At the r2SCAN level, WC-type HfS shows an elastic shear modulus of 101 GPa, a Young's modulus (Y) of 251 GPa, a negative ratio of transverse to axial strain of 0.24, a density of 10.2 g/cm3, a B of 159 GPa and an elastic anisotropy (universal index) of 0.50.
According to r2SCAN, Cr2MnSi (space group #71) has an elastic shear modulus of 140 GPa, a Young's modulus (Y) of 321 GPa, a negative ratio of transverse to axial strain of 0.15, a density of 6.89 g/cm3, a B of 147 GPa and an elastic anisotropy (universal index) of 0.19.
At the r2SCAN level, Sc3ZnN (space group #221) shows an elastic shear modulus of 92.0 GPa, a Young's modulus (Y) of 217 GPa, a negative ratio of transverse to axial strain of 0.18, a density of 4.21 g/cm3, a B of 114 GPa and an elastic anisotropy (universal index) of 0.00.
At the r2SCAN level, HfMoAl6 (space group #123) shows an elastic shear modulus of 98.1 GPa, a Young's modulus (Y) of 236 GPa, a negative ratio of transverse to axial strain of 0.20, a density of 5.73 g/cm3, a B of 131 GPa and an elastic anisotropy (universal index) of 0.69.
At the r2SCAN level, SrLa2HfO6 (space group R3) shows an elastic shear modulus of 49.4 GPa, a Young's modulus (Y) of 129 GPa, a negative ratio of transverse to axial strain of 0.31, a density of 6.69 g/cm3, a B of 102 GPa and an elastic anisotropy (universal index) of 0.53.
According to r2SCAN+rVV10, W3MoTe6Se2 (space group P3m1) has an elastic shear modulus of 33.3 GPa, a Young's modulus (Y) of 79.5 GPa, a negative ratio of transverse to axial strain of 0.19, a density of 8.94 g/cm3, a B of 35.5 GPa and an elastic anisotropy (universal index) of 2.5.
According to r2SCAN, Sm3Si6N11 (space group #100) has an elastic shear modulus of 107 GPa, a Young's modulus (Y) of 262 GPa, a negative ratio of transverse to axial strain of 0.23, a density of 5.29 g/cm3, a B of 159 GPa and an elastic anisotropy (universal index) of 0.27.
According to r2SCAN, Ca3Zn2Al7 (space group #166) has an elastic shear modulus of 46.9 GPa, a Young's modulus (Y) of 114 GPa, a negative ratio of transverse to axial strain of 0.21, a density of 3.08 g/cm3, a B of 65.6 GPa and an elastic anisotropy (universal index) of 0.04.
According to r2SCAN, BaSrTa2O7 (space group Immm) has an elastic shear modulus of 75.9 GPa, a Young's modulus (Y) of 191 GPa, a negative ratio of transverse to axial strain of 0.26, a density of 7.31 g/cm3, a B of 122 GPa and an elastic anisotropy (universal index) of 0.96.
According to r2SCAN, Fe2MnAl (space group #99) has an elastic shear modulus of 49.9 GPa, a Young's modulus (Y) of 131 GPa, a negative ratio of transverse to axial strain of 0.31, a density of 6.30 g/cm3, a B of 116 GPa and an elastic anisotropy (universal index) of 5.8.
At the r2SCAN level, Ti2Pt2Au (space group #127) shows an elastic shear modulus of 44.5 GPa, a Young's modulus (Y) of 123 GPa, a negative ratio of transverse to axial strain of 0.39, a density of 13.9 g/cm3, a B of 182 GPa and an elastic anisotropy (universal index) of 2.0.
At the r2SCAN level, Ti3Ru4Zn (space group #123) shows an elastic shear modulus of 105 GPa, a Young's modulus (Y) of 271 GPa, a negative ratio of transverse to axial strain of 0.30, a density of 9.00 g/cm3, a B of 221 GPa and an elastic anisotropy (universal index) of 0.18.
At the r2SCAN level, Ca2Au7Al3 (space group P2/m) shows an elastic shear modulus of 35.7 GPa, a Young's modulus (Y) of 95.9 GPa, a negative ratio of transverse to axial strain of 0.34, a density of 10.9 g/cm3, a B of 100 GPa and an elastic anisotropy (universal index) of 0.27.
According to r2SCAN+rVV10, TlNdP2S7 (space group #14) has an elastic shear modulus of 14.1 GPa, a Young's modulus (Y) of 36.4 GPa, a negative ratio of transverse to axial strain of 0.30, a density of 3.96 g/cm3, a B of 29.1 GPa and an elastic anisotropy (universal index) of 0.55.
At the r2SCAN level, Nb3Cr3N (space group #227) shows an elastic shear modulus of 119 GPa, a Young's modulus (Y) of 301 GPa, a negative ratio of transverse to axial strain of 0.27, a density of 7.92 g/cm3, a B of 214 GPa and an elastic anisotropy (universal index) of 0.04.
According to r2SCAN, Ca5PtAu4 (space group P4/mmm) has an elastic shear modulus of 25.3 GPa, a Young's modulus (Y) of 66.4 GPa, a negative ratio of transverse to axial strain of 0.31, a density of 8.57 g/cm3, a B of 59.1 GPa and an elastic anisotropy (universal index) of 0.07.